Calculations on a neutral Mo vacancy in NbMoN2 (P-6m2) (36-atom cell, from the pure elements) with r2SCAN+rVV10 yield a ΔEf of -0.4 eV. Calculations on a neutral carbon vacancy (VC) (site 5 of 6) in SnSi₅C₆ (Cm) (24-atom supercell, elemental reference states) with DFT-PBE yield a ΔEf of 4.1 eV. With PET-MAD-S 1.6 (machine-learned potential), we obtain for a neutral silicon antisite on the iridium site (SiIr) in Hf₂IrPtSi₂ (Pmc2₁) (24-atom supercell, elemental reference states) a ΔEf of 2.2 eV. Calculations on a neutral selenium antisite on the molybdenum site (SeMo) (next to 3 Se and 3 Te) in Mo₂SeTe₃ (P3m1) (24-atom supercell, elemental reference states) with rVV10 yield a ΔEf of 4.1 eV. Calculations on a neutral tin antisite on the cobalt site (SnCo) in quaternary Heusler MnCoNiSn (32-atom supercell, elemental reference states) with DFT-r2SCAN (remark: doubtful: it includes the strain energy of another functional's geometry) yield a ΔEf of 3.4 eV. Calculations on a neutral silicon vacancy (VSi) in Ge₃Si₃N₈ (P6̄) (28-atom supercell, elemental reference states) with DFT-PBE yield a ΔEf of 11.1 eV. With DFT-PBEsol, we obtain for a neutral selenium vacancy (VSe) in CdZnSe₂ (P4̄m2) ((001) biaxial strain ε = +3%, 32-atom cell, relative to the pure elements) a ΔEf of 2.8 eV. With PET-OMat-S (machine-learned potential), we obtain for a neutral Si vacancy (site 2 of 5) in SnSi5Ge6 (Cm) (36-atom cell, from the pure elements) a ΔEf of 2.6 eV. With DFT-PBE, we obtain for a neutral silicon vacancy (VSi) in FeB-type hafnium monosilicide (32-site supercell, μ_Hf at the Hf-rich limit) a ΔEf of 0.9 eV. Calculations on a neutral germanium interstitial (Geᵢ) in SnGe₇SSe₇ (Pm) (32-atom supercell, elemental reference states) with optB88-vdW (remark: doubtful: it includes the strain energy of another functional's geometry) yield a ΔEf of 2.2 eV. With DFT (LDA), we obtain for a neutral tellurium vacancy (VTe) (next to 3 Nb) in TaNbTe₄ (P6̄m2) (24-atom supercell, elemental reference states) (remark: doubtful: it includes the strain energy of another functional's geometry) a ΔEf of 2.2 eV. Calculations on a neutral phosphorus vacancy (VP) (next to 1 Ga and 3 In) in CuPt-type InGaP₂ (28-atom supercell, elemental reference states) with SevenNet-l3i5 (machine-learned potential) yield a ΔEf of 1.5 eV. With DFT-PBE, we obtain for a neutral lithium antisite on the magnesium site (LiMg) in Li₃Mg₃Hg₂ (P6̄m2) (24-atom supercell, elemental reference states) (remark: doubtful: it includes the strain energy of another functional's geometry) a ΔEf of -0.2 eV. With AM05, we obtain for a neutral gallium antisite on the aluminum site (GaAl) in CuAu-ordered GaAlN₂ (32-atom supercell, elemental reference states) (remark: doubtful: it includes the strain energy of another functional's geometry) a ΔEf of 1.7 eV. Calculations on a neutral H interstitial in rock-salt HfN (Fm-3m) (32-atom cell, Hf-rich) with PET-OMAD-S (machine-learned potential) yield a ΔEf of 1.4 eV. Calculations on a neutral hydrogen interstitial (Hᵢ) in In₅Ga₃N₈ (P4̄) (32-atom supercell, elemental reference states) with SevenNet-l3i5 (machine-learned potential) yield a ΔEf of 0.5 eV. Calculations on a neutral technetium vacancy (VTc) in ThTc₂Si₂ (I4/mmm) ((001) biaxial strain ε = +1.6% (indexed on the ordered crystal's axes), 25 atoms per cell, elemental reference states) with MACE-MPA-0 (machine-learned potential) yield a ΔEf of 1.6 eV. Calculations on a neutral silicon vacancy (VSi) (next to 4 Si and 4 Zr) in C49 zirconium disilicide (30-site supercell, μ_Si at the Si-rich limit) with DFT-PBEsol yield a ΔEf of 1.9 eV. With DFT-PBE, we obtain for a neutral selenium antisite on the tellurium site (SeTe) in PtSeTe (P3m1) (27-atom supercell, elemental reference states) (remark: doubtful: it includes the strain energy of another functional's geometry) a ΔEf of -0.2 eV. Calculations on a neutral oxygen vacancy (VO) (next to 1 Ga and 2 Ge) in α-Ga₄GeO₈ (C2/m) (26-atom supercell, elemental reference states) with MACE-MPA-0 (machine-learned potential) yield a ΔEf of 4.5 eV. With MACE-MPA-0 (machine-learned potential), we obtain for a neutral carbon vacancy (VC) in NbMoCN (P3m1) (36-atom supercell, elemental reference states) a ΔEf of -0.1 eV. With r2SCAN+D3(BJ)-ATM, we obtain for a neutral hafnium vacancy (VHf) in HfZr₂TiO₈ (I4̄) (48-atom supercell, elemental reference states) a ΔEf of 17.4 eV. With r2SCAN+D3(BJ), we obtain for a neutral copper interstitial (Cuᵢ) in TaWSSe₃ (P3m1) (24-atom supercell, elemental reference states) a ΔEf of 0.5 eV. With DFT-PBE, we obtain for a neutral carbon vacancy (VC) in KMo₂AgC₂ (P6̄m2) (24-atom supercell, elemental reference states) a ΔEf of 0.9 eV.